Simulation summary

Q: What does r²SCAN give for neutral antisite Tl on the Os sublattice in rhombohedral OsTlO3 (space group No. 148) (40-atom cell) (remark: doubtful)?
A: The max. atomic spin moment m_s is 1.262 μ_B.

Task: estimate the LDA+U result for a Pt substitutional on vanadium in zircon-type YVO4 (25% Pt).
Answer: total spin magnetic moment of the cell 1 μ_B and max. atomic spin moment m_s 0.425 μ_B

Task: estimate the rev-vdW-DF2 result for Ga substituting for Pt in PtSSe (space group P-3m1) (1 in 8).
Answer: ΔE_sub -0.32 eV

Q: What does r2SCAN+D3(BJ)+SOC give for the tetragonal ScHfN2(110) surface (space group No. 123) (11.2 Å film) (remark: doubtful: it includes the strain energy of another functional's geometry)?
A: The surface energy is 2.03 J m-2.